Computed values

gas-phase reaction WCl4 + SiH4 → WHCl3 + SiH3Cl
functional: transition-state theory on ωB97M(2)//PBE0-D3(BJ)
remark: not checked against measurements; oxidative addition wasn't searched
log10(k′/s⁻¹), with k′ the pseudo-first-order rate constant at 100 Pa co-reactant and 200 °C: -5.5
log10(k′/s⁻¹), with k′ the pseudo-first-order rate constant at 100 Pa co-reactant and 300 °C: -3.9
log10(k′/s⁻¹), with k′ the pseudo-first-order rate constant at 100 Pa co-reactant and 400 °C: -2.7

β-Si3N4(0001) with Si-H and NH surface densities of 6.0 and 6.0 nm⁻², reaction Si-H* + SiMe3(NMe2) → Si-NMe2* + SiHMe3 (SiMe3(NMe2) = (dimethylamino)trimethylsilane), 1.50 nm² cell, gas at 10 Pa
functional: transition-state theory on optB88-vdW//r2SCAN+rVV10
remark: r2SCAN+rVV10 missed its lab check on sticking probabilities; with estimated vibrations
base-10 logarithm of the per-site net rate in s⁻¹ at 150 °C, assuming no competing reactions: -22.4
base-10 logarithm of the per-site net rate in s⁻¹ at 250 °C, assuming no competing reactions: -18.8
base-10 logarithm of the per-site net rate in s⁻¹ at 350 °C, assuming no competing reactions: -16.3
base-10 logarithm of the per-site net rate in s⁻¹ at 450 °C, assuming no competing reactions: -14.4

gaseous CoCp(CNMe), name: (cyclopentadienyl)(methyl isocyanide)cobalt
functional: ωB97M-V//ωB97X-D3(BJ)
multiplicity of the electronic ground state: 3

ZrCp(NMe2)3 adsorbed on α-quartz SiO2(0001) with 9.7 geminal silanols per nm², coverage 0.70 per nm², intact
functional: ωB97M-V//r2SCAN+rVV10
remark: the same calculation in r2SCAN+rVV10 missed its lab check
E_slab+ads − E_slab − E_ads,free: -0.87 eV